crystal  symmetry  system  method  result
RuB2  Pmmn  -  PBEsol+DMFT  largest lasting moment of a d shell in the paramagnet 0.044 μB; largest instantaneous moment of a d shell 1.505 μB; mass enhancement of the quasiparticles 1.074
PdNiF6  R-3  -  PBEsol+DMFT  largest lasting moment of a d shell in the paramagnet 1.887 μB; largest instantaneous moment of a d shell 1.920 μB
Ru2Al3  I4/mmm  -  PBEsol+DMFT  largest lasting moment of a d shell in the paramagnet 0.069 μB; largest instantaneous moment of a d shell 1.364 μB; mass enhancement of the quasiparticles 1.079
CaRhP  P-6m2  -  PBEsol+DMFT  largest lasting moment of a d shell in the paramagnet 0.086 μB; largest instantaneous moment of a d shell 1.116 μB; mass enhancement of the quasiparticles 1.079
Ta2MoN3  R32  -  PBEsol+DMFT  largest lasting moment of a d shell in the paramagnet 0.094 μB; largest instantaneous moment of a d shell 1.657 μB; mass enhancement of the quasiparticles 1.056
MgZrNi2  Fm-3m  -  PBEsol+DMFT  largest lasting moment of a d shell in the paramagnet 0.087 μB; largest instantaneous moment of a d shell 0.994 μB; mass enhancement of the quasiparticles 1.235
Sr2MnSnO6  I4/m  +1.2% biaxial strain in the (001) plane  PBEsol+DMFT  largest lasting moment of a d shell in the paramagnet 2.982 μB; largest instantaneous moment of a d shell 3.179 μB
PdF4  Fdd2  -  PBEsol+DMFT  largest lasting moment of a d shell in the paramagnet 0.000 μB; largest instantaneous moment of a d shell 1.037 μB
TiCu2Ir  Fm-3m  -  PBEsol+DMFT  largest lasting moment of a d shell in the paramagnet 0.302 μB; largest instantaneous moment of a d shell 1.630 μB; mass enhancement of the quasiparticles 1.127
ZrNi2In3  P6/mmm  -  PBEsol+DMFT  largest lasting moment of a d shell in the paramagnet 0.042 μB; largest instantaneous moment of a d shell 0.947 μB; mass enhancement of the quasiparticles 1.145
Cu2VTe4  P-42m  -  PBEsol+DMFT  largest lasting moment of a d shell in the paramagnet 0.089 μB; largest instantaneous moment of a d shell 1.867 μB; mass enhancement of the quasiparticles 1.030
MoSi5Ge6  P3m1  -  PBEsol+DMFT  largest lasting moment of a d shell in the paramagnet 1.016 μB; largest instantaneous moment of a d shell 2.100 μB; mass enhancement of the quasiparticles 1.753